DFT results

With GGA-PBEsol, we obtain for S substituting for O (next to 3 Ni) in Ni3Zn2O8 (space group C2/m) (6.25% S) a net spin moment of the cell of 1.999 μB and a largest spin moment on one atom of 0.422 μB. Calculations on a neutral Br monovacancy in RbKBrI (space group P4/mmm) (32-atom cell) with AM05 (remark: doubtful: the moment doesn't fit the electron count, so bands are partly filled on this k-mesh) yield a net spin moment of the cell of 0.750 μB and a largest spin moment on one atom of 0.098 μB.